DFT results

Compound & Space group & Method & Computed lowest direct bandgap [eV] \\
\hline
BaSb2O(BO3)2 & P6_3/m, No. 176 & r2SCAN+rVV10 & 2.81 \\